DFT results

Within r2SCAN+rVV10, SrCaMgBi2 (Cmc21) (at 600 K) is found to have a frequency below which heat is carried in 100 nm grains (50%) of 40 cm-1 and a frequency below which heat is carried in 100 nm grains (90%) of 116 cm-1. orthorhombic Ca$_{3}$CrN$_{3}$ (calcium chromium nitride) (Cmcm, no. 63) (T = 300 K) was studied in r2SCAN meta-GGA, where its frequency below which heat is carried in 100 nm grains (50%) equals 116 cm-1 and its frequency below which heat is carried in 100 nm grains (90%) equals 238 cm-1. Within r2SCAN meta-GGA, BaYInO4 (P21/c) (at 600 K) is found to have a frequency below which heat is carried in 100 nm grains (50%) of 49 cm-1 and a frequency below which heat is carried in 100 nm grains (90%) of 201 cm-1. hexagonal SrRu$_{2}$O$_{6}$ (strontium ruthenium oxide) (P6$_{3}$/mcm, no. 193) (T = 600 K) was studied in r2SCAN meta-GGA, where its frequency below which heat is carried in 100 nm grains (50%) equals 78 cm-1 and its frequency below which heat is carried in 100 nm grains (90%) equals 283 cm-1. Within r2SCAN+U, cubic RbVF$_{3}$ (rubidium vanadium fluoride) (Pm$\bar{3}$m, no. 221) (T = 300 K) is found to have a frequency below which heat is carried in 100 nm grains (50%) of 146 cm-1 and a frequency below which heat is carried in 100 nm grains (90%) of 294 cm-1. half-Heusler RhHfSb (T = 600 K) was studied in r2SCAN meta-GGA, where its frequency below which heat is carried in 100 nm grains (50%) equals 90 cm-1 and its frequency below which heat is carried in 100 nm grains (90%) equals 152 cm-1. tetragonal yttrium oxide chloride (P4/nmm, no. 129) (T = 600 K) was studied in r2SCAN meta-GGA, where its frequency below which heat is carried in 100 nm grains (50%) equals 123 cm-1 and its frequency below which heat is carried in 100 nm grains (90%) equals 454 cm-1. Within r2SCAN meta-GGA, orthorhombic PdTiO$_{4}$ (palladium titanium oxide) (Cmmm, no. 65) (T = 600 K) is found to have a frequency below which heat is carried in 100 nm grains (50%) of 145 cm-1 and a frequency below which heat is carried in 100 nm grains (90%) of 332 cm-1. monoclinic LaYO$_{4}$ (Cm, no. 8) (T = 300 K) was studied in r2SCAN meta-GGA, where its frequency below which heat is carried in 100 nm grains (50%) equals 97 cm-1 and its frequency below which heat is carried in 100 nm grains (90%) equals 206 cm-1. tetragonal MgHgS$_{2}$ (magnesium mercury sulfide) (I$\bar{4}$2d, no. 122) (T = 300 K) was studied in r2SCAN meta-GGA, where its frequency below which heat is carried in 100 nm grains (50%) equals 50 cm-1 and its frequency below which heat is carried in 100 nm grains (90%) equals 272 cm-1. tetragonal Ac$_{2}$SrH$_{4}$S$_{2}$ (I4/mmm, no. 139) (T = 600 K) was studied in r2SCAN meta-GGA, where its frequency below which heat is carried in 100 nm grains (50%) equals 66 cm-1 and its frequency below which heat is carried in 100 nm grains (90%) equals 125 cm-1. NdPO4 (P21/c) (at 300 K) was studied in r2SCAN meta-GGA, where its frequency below which heat is carried in 100 nm grains (50%) equals 70 cm-1 and its frequency below which heat is carried in 100 nm grains (90%) equals 238 cm-1. CrSnO(BO3) (Pnma) (at 300 K) was studied in r2SCAN+U, where its frequency below which heat is carried in 100 nm grains (50%) equals 70 cm-1 and its frequency below which heat is carried in 100 nm grains (90%) equals 237 cm-1. Within r2SCAN+rVV10, chalcostibite copper antimony disulphide (T = 300 K) is found to have a frequency below which heat is carried in 100 nm grains (50%) of 45 cm-1 and a frequency below which heat is carried in 100 nm grains (90%) of 90 cm-1. tetragonal ZnIn$_{2}$SnSb$_{4}$ (zinc indium tin antimonide) (I$\bar{4}$2m, no. 121) (T = 600 K) was studied in r2SCAN+rVV10, where its frequency below which heat is carried in 100 nm grains (50%) equals 41 cm-1 and its frequency below which heat is carried in 100 nm grains (90%) equals 103 cm-1. Within r2SCAN+rVV10, monoclinic HfZr$_{2}$S$_{6}$ (hafnium zirconium sulfide) (C2/m, no. 12) (T = 300 K) is found to have a frequency below which heat is carried in 100 nm grains (50%) of 63 cm-1 and a frequency below which heat is carried in 100 nm grains (90%) of 156 cm-1.